Computed values

Calculations on the reaction Al-O + H2 → Al-H + H-O of one molecule with one Al-O bond in glassy Al3O3N (single representative site, d(Al–O) = 1.79 Å, attacked Al coordination: 2 O + 2 N, leaving O coordination: 3 Al, ∠Al–O–Al = 119° and 139° to the breaking bond) with rev-vdW-DF2 on r2SCAN+rVV10 geometries (remark: barely checked against measurements; a learned potential made the glass; other bonds change too; probably about 0.2 eV too low, to judge by coupled cluster on molecules; the search is unsure in glasses with a metal; includes the molecule's move from another atom, where it may react more easily; the attacked bond doesn't fully break) yield an activation energy Ea from the lowest-energy pre-reaction state at the bond of 1.48 eV.
Calculations on Pd on N's site in Ti2CN (I41/amd) (an ordered alloy) with r²SCAN yield a net Bader charge of palladium of -0.96 e, a Pd site moment, m(Pd) of 0 μ_B, a V_rel of 15.2 Å³, a shortest Pd-Ti interatomic distance of 2.37 Å, a shortest Pd-C interatomic distance of 3.03 Å and a shortest Pd-N interatomic distance of 3.05 Å.
With r2SCAN ΔSCF on r2SCAN+rVV10 geometries, we obtain for a B atom (in BCl2; bonded to 2 Cl, and to C of the surface) of reacted BCl3 (split into CH3BCl2 (with CH3 from the slab, with no bond to the surface) and Cl (on Si)) on amorphous SiO2 terminated with 2.1 OSiMe3 and 2.1 OH per nm² (adsorbate coverage of 0.69 per nm²) (remark: not checked against measurements; one small patch, and a learned potential made the glass; the surface is metastable, as it has a lower form; other products may be lower) a ΔBE(B 1s) vs. gas-phase BCl3 (reference B bonded to 3 Cl) of -2.49 eV, an initial-state B 1s chemical shift referenced to B bonded to 3 Cl atoms in the free BCl3 molecule of -1.92 eV and a final-state relaxation contribution to the B 1s chemical shift from boron bonded to 3 chlorine atoms in the free BCl3 molecule of -0.57 eV.
With r2SCAN+rVV10, we obtain for the reaction CrCl2* + F* → Cr vacancy + CrFCl2(g) at a top Cr atom (originally bonded to 5 F) on CrF3(01-12) at its fivefold site (1.27 nm² cell) (remark: not checked against measurements; a state may be metastable; includes a rearrangement of the surface) an etch product desorption energy of 6.01 eV.
Calculations on a gallium substitutional on aluminum complexed with a nitrogen vacancy in AlN (net spin moment: 0 μB for charge +3, 1 μB for charge +2) with DD-r2SCAN yield a ΔQ (+3/+2) of 2.91 amu^½ Å and a maximum ionic displacement between the +3 and +2 charge states of 0.26 Å.
Calculations on a Ga atom (bonded to 4 O; 3.20 Å from the defect) at interstitial H (charge -1; as a hydroxyl; nearest metals Zn at 2.3 Å, Ga at 2.5 Å, In at 2.7 Å, In at 3.0 Å and Ga at 3.1 Å) in amorphous oxide with a metal composition of In:Ga:Zn = 2:3:1 with r²SCAN (remark: such values missed their lab check; a learned potential made the glass; it may ionize in a larger cell; metals trap two of the electrons, and in HSE06 such forms are almost never as stable as charge +1; includes a lasting rearrangement of the glass) yield a ⁷¹Ga quadrupole coupling C_Q (eQV_zz/h) of -8.9 MHz and an EFG asymmetry parameter η of 0.59.
Calculations on the reaction Rh(acac)(CO)2(g) + 1/2 CH3OH(g) → Rh(s) + Hacac(g) + 1/2 HCHO(g) + 2 CO(g) (Hacac: acetylacetone (enol), acac: acetylacetonate) with rev-vdW-DF2 (remark: this method missed its lab check, putting depositions too far uphill) yield a ΔEel for the reaction of 1.65 eV, a reaction free energy at 200 °C with each gas at 1 bar of 0.08 eV, a reaction free energy at 300 °C with each gas at 1 bar of -0.21 eV and a reaction free energy at 400 °C with each gas at 1 bar of -0.49 eV.
With transition-state theory on RPBE, we obtain for a single chromium atom on the (111) face of nickel (remark: the same calculation in r2SCAN+rVV10 missed its lab check on barriers; only a scale, as the barrier is under 3 kT) a rate constant k_hop(25 °C) per path, easiest direction of 3.7e+11 s⁻¹, a rate constant k_hop(100 °C) per path, easiest direction of 4.9e+11 s⁻¹, a rate constant k_hop(250 °C) per path, easiest direction of 6.8e+11 s⁻¹ and a rate constant k_hop(400 °C) per path, easiest direction of 8.1e+11 s⁻¹.
With r2SCAN-D4/SMD//B3LYP-D4, we obtain for the aqueous HF + HCl etch step that breaks the Si-O bond of the SiO2 model cluster Si(OH)F2-OSi(OH)3 (associative reaction path, 1 M etchant as a preformed complex, 3 added explicit waters) (remark: this method missed its lab check; the change with temperature is unreliable) a common logarithm of the transition-state theory (TST) rate per bond per second with 1 molar pre-associated etchant at 80 °C of 6.4.
Calculations on a nitrogen substitutional on sulfur complexed with a tantalum substitutional on tungsten in tungstenite (WS2) (P63/mmc) (2H polytype, at the measured lattice, charge -1, Cs symmetry, local vibrational mode: the 2nd highest of 4, mainly a stretch of Ta-N) with PBEsol yield a harm. freq. of 597 cm⁻¹.
Calculations on the complex of an interstitial C atom and a substitutional S_Mo defect in cubic Mo (Im-3m) (supercell of 108 sites, d_pair = 3.69 Å, no host neighbors in common, CN(C–Mo) = 6) with PBEsol on rescaled r2SCAN geometries (remark: not checked against measurements; the interaction reaches far, so further shells and periodic images may matter) yield a binding energy Eb (positive values indicate an attractive interaction) of 0.213 eV.
Calculations on a tellurium substitutional on arsenic complexed with a gallium vacancy in GaAs (minimum-energy configuration at every charge state) with HSE06 (remark: the spin is unsure) yield a formation energy relative to the unstrained crystal at -1.5% hydrostatic volume strain, defect charge 0 of -24 meV, a formation energy relative to the unstrained crystal at +1.5% hydrostatic volume strain, defect charge 0 of 0 meV, a change in defect formation energy at -2% biaxial strain in the (001) plane, most favorable orientation, charge state 0 of -138 meV, a change in defect formation energy at +2% biaxial strain in the (001) plane, most favorable orientation, charge state 0 of -76 meV, a formation energy at -1% strain under [110] uniaxial stress relative to the unstrained crystal, charge state 0, energetically most favourable orientation of -34 meV and a formation energy at +1% strain under [110] uniaxial stress relative to the unstrained crystal, charge state 0, energetically most favourable orientation of -28 meV.
With RPBE//r2SCAN+rVV10, we obtain for a neutral Y atom on Ga's site in GaN(000-1) surface with hydrogen adatoms (θ_H = 0.75 ML, cell area 1.05 nm²) (remark: r2SCAN+rVV10 missed its lab check; includes a rearrangement of the surface) a segregation energy to the 4th atomic layer from the 6th (negative = energetically favored) of -0.15 eV.
Calculations on B diffusion along the coincidence interface of Rh(111) with TiN(001) (16:11 coincidence cell, rotation angle 4.3°, TiN strained by 2.4% and -0.8%) with PBEsol (remark: the same calculation in r2SCAN missed its lab check; an idealized interface) yield a relative energy of substitutional B, referenced to the most stable B state there of 1.38 eV and an energy of interstitial B above the most favourable B configuration there of 0.00 eV.
With HSE06 on r2SCAN geometries, we obtain for P-site Ga at the 90° In-core Shockley partial in cubic InP (F-43m) (Burgers vector 1/6⟨112⟩, line along ⟨110⟩, glide plane (111), core structure: glide set, with the double-period reconstruction, one defect per 16.7 Å of line) (remark: the same calculation in r2SCAN missed its lab check in Si) a segregation energy to the dislocation for charge state 0, sign chosen so that positive means attraction of 1.89 eV.
With HSE06 on r2SCAN+rVV10 geometries, we obtain for the polar Pca2₁ phase of Hf0.5Zr0.5O2 with 3.12 cat.% Ca and 6.25 cat.% Ta (zero stress, single Zr15Hf14Ta2CaO64 SQS, lowest-energy unconstrained switching path found, 32 f.u. reversed) a computed Eg (at the transition state) of 5.39 eV.
Calculations on a nitrogen substitutional on oxygen complexed with a phosphorus substitutional on silicon in tetragonal ZrSiO4 (I41/amd) (charge +1, spin 1/2, about Cs symmetry, nucleus: Zr with 7 O at 2.12 to 2.42 Å and 1 N at 2.33 Å, 2.33 Å from the atom with the most spin) with DD-PBE0 on HSE06 geometries yield an e²qQ/h (⁹¹Zr) of -32.4 MHz and a local spin population from Voronoi analysis of -0.012 electrons.
Calculations on a single Mn adatom on the bare wurtzite ZnO(10-10) surface with transition-state theory on HSE06//r2SCAN+rVV10 with r2SCAN+rVV10's prefactor (remark: the same calculation in r2SCAN+rVV10 missed its lab check on barriers; the adatom is metastable, as it's lower once it enters or rearranges the surface) yield a single-path hopping rate in the second most favorable direction at 25 °C of 2.8e-10 s⁻¹, a single-path hopping rate in the second most favorable direction at 100 °C of 1.1e-05 s⁻¹, a single-path hopping rate in the second most favorable direction at 250 °C of 1.8 s⁻¹ and a single-path hopping rate in the second most favorable direction at 400 °C of 1400 s⁻¹.
With PBEsol, we obtain for Pd migration by the vacancy mechanism in rock-salt ZrN (Fm-3m) (path: the lowest for long-range travel, on Zr's site, paired with a vacancy of Zr) (remark: a rival form or path lies close; not checked against measurements) an Em(ΔV/V0 = -1.5%, hydrostatic strain) of 2.990 eV, an Em(ΔV/V0 = +1.5%, hydrostatic strain) of 2.787 eV, a migration energy at -2% biaxial strain in the (001) plane for the most favorable orientation of 3.101 eV, a migration energy at +2% biaxial strain in the (001) plane for the most favorable orientation of 2.611 eV, a migration energy at -1% strain under uniaxial stress along [100], most favorable orientation of 2.927 eV and a migration energy at +1% strain under uniaxial stress along [100], most favorable orientation of 2.837 eV.
Calculations on the band of the wag of NH2 bonded to Hf and Si (mixed with the twist of NH2 bonded to Hf and Si; the higher in wavenumber of 2 such; one mode per cell) at the reacting site before the step N-HfCl2(NH2)* + NH3 → N-HfCl(NH2)2* + HCl (earlier: HfCl4 binds at N-H and loses Cl as HCl, then NH3 replaces the grafted group's Cl with NH2, releasing HCl) on β-Si3N4(0001) with 6.0 NH2/nm² and 6.0 NH/nm² (slab model with a cell area of 1.5 nm²) with PBEsol (remark: not checked against measurements; rough, from few k-points) yield an IR band intensity per simulation cell (sum over both field directions parallel to the surface) of 270 km/mol.
Calculations on the ligand transfer F* + BCl3 → Cl* + BFCl2, which hands Cl to a top Li atom (originally bonded to 5 F) on LiF(100) (1.18 nm² cell) with transition-state theory on rev-vdW-DF2//r2SCAN+rVV10 (remark: r2SCAN+rVV10 missed its lab check on barriers; a lower path may exist; the saddle may be that of another motion) yield a log10(rate/s⁻¹) per free site, from the gas at 1 Torr and 150 °C of 1.8, a log10(rate/s⁻¹) per free site, from the gas at 1 Torr and 250 °C of 1.7, a log10(rate/s⁻¹) per free site, from the gas at 1 Torr and 350 °C of 1.7, a base-10 logarithm of the forward rate constant in s⁻¹ at 150 °C, with the adsorbed state as the initial state of 6.8, a base-10 logarithm of the forward rate constant in s⁻¹ at 250 °C, with the adsorbed state as the initial state of 7.9 and a base-10 logarithm of the forward rate constant in s⁻¹ at 350 °C, with the adsorbed state as the initial state of 8.6.
Calculations on an ordered alloy with vanadium at a site fraction x = 1/8 on the titanium sublattice of TiN (Fm-3m) (neutral Ti7VN8 cell of symmetry Fm-3m) with PBEsol (remark: may be of another magnetic state) yield an average lattice constant a (per host unit cell) of 4.187 Å.
With ωB97M-V//r2SCAN+rVV10, we obtain for the reaction O-H* + FeCp2 → O-Fe(C5H5)* + CpH (first ligand exchange) on hydroxylated α-Al2O3(0001) surface (15.3 bridging OH nm⁻²) (1.37 nm² simulation cell) (remark: not checked against measurements; its electronic state is in doubt) an E(separated products) − E(separated reactants) of 1.25 eV, a reaction energy ΔE, separated reactants → separated products, at the most favorable site found of 0.98 eV, a reaction energy from separated reactants to adsorbed products, before desorption of 0.84 eV and a desorption energy of the gas-phase product of 0.41 eV.
With HSE06-D3(BJ) on r2SCAN+rVV10 geometries, we obtain for a parallel bilayer of CdI2-type ZnBr2 on ZrSe2 midway between AbC AbC and AbC BcA stacking (stacking written from the bottom layer up, anion sites capitalized, lattice mismatch fully accommodated by strain) (remark: not checked against measurements) a ΔV (top vacuum − bottom vacuum) of 69.4 mV.